Calculated properties

* Ge•(Si₂Ge) dangling bond near the relaxed Si0.5Ge0.5(001)/SiO2 boundary, 0.9 Å into the Si0.5Ge0.5 from interface 1, total charge 0, reaction: Ge-H → bare Ge + H in a nearby bond: RPBE (remark: one path at one site in one model; the products have a lower arrangement; the same calculation in HSE06 missed its lab check) E_TS − E_FS 0.24 eV, E_FS − E_IS 1.63 eV